First-principles data

With DD-RSH-CAM with spin-orbit coupling, we obtain for CaBa2O2I2 (space group I4/mmm, no. 139) a theoretical energy band gap of 5.57 eV.
With r2SCAN+U, we obtain for HfTi2O6 (space group Pbcn) an elastic shear modulus of 74 GPa and a tensile modulus of 192 GPa.
Calculations on CaSr3Ba2Si2O10 (space group Cmmm, no. 65) with HSE06 yield a formation energy per atom of -3.03 eV atom⁻¹.
Calculations on IrNi2Ge3 (space group Cmmm, no. 65) with r2SCAN yield a net spin moment of 0.00 μ_B/atom.
In the lab, V2O5 (rhombic, Pmmn) shows a density of 3.357 g/cm³ (291 K). Calculations on V2O5 (space group P4/n, no. 85) (without spin polarization) with r2SCAN+U yield a volumetric mass density of 3.41 g cm⁻³.
With r2SCAN, we obtain for Ti3Ba4O10 (space group Fmm2, no. 42) a volumetric mass density of 5.95 g cm⁻³, an energy above the lowest-energy combination of other phases of 4 meV/atom and a cohesive energy of the solid of 6.32 eV atom⁻¹.
Calculations on Gd8Fe7O24 (space group P-1) with r2SCAN yield a net spin moment of 0.77 μ_B/atom.
Calculations on BaBeH4 (space group Pnma) with HSE06 yield a theoretical energy band gap of 4.69 eV.
With r2SCAN+rVV10, we obtain for HgAg2GeTe2Se2 (space group C2, no. 5) a formation energy per atom of -0.15 eV atom⁻¹.
With an estimate of Ce³⁺'s light (r2SCAN+U ΔSCF and a learned potential's force constants, scaled to measurement), we obtain for Li4Ca3Si2N6 (space group C2/m) an estimated Eem (Ce³⁺, 5d→4f) of 1.45 eV.
With r2SCAN+rVV10, we obtain for Zn3RaSe4 (space group P3121, no. 152) an elastic shear modulus of 25 GPa and a tensile modulus of 65 GPa.
Calculations on LiPd2Al (space group Fm-3m) with r2SCAN yield a net spin moment of 0.00 μ_B/atom.
Experiment gives SiSe2 (phase not stated) a band gap of 2.4 eV. With DD-r2SCANH with spin-orbit coupling, we obtain for SiSe2 (space group P21/c) a theoretical energy band gap of 3.67 eV.
With r2SCAN, we obtain for TaAlCaSrO6 (space group F-43m, no. 216) a formation energy per atom of -3.34 eV atom⁻¹.
Calculations on Lu2HfS5 (space group P-1) with r2SCAN+D4 yield a compression modulus of 37 GPa.
With r2SCAN, we obtain for BaK2SiTe4 (space group P-421c, no. 114) a net spin moment of 0.00 μ_B/atom.